Computed values

[DFT (r2SCAN)] Bi4O4TeS in Cmmm: mean separation ⟨d⟩ between tellurium and its 20 closest neighbors = 3.595 Å